Computed values

[PBE+D3] AuAlSe2 in Pmn2_1, 2D form, thickness 1 layer (remark: doubtful: it includes the strain energy of another functional's geometry): formation enthalpy = -0.3 eV per atom
[DFT-PBE] CaGe2O5 in P-1: formation enthalpy = -2.1 eV per atom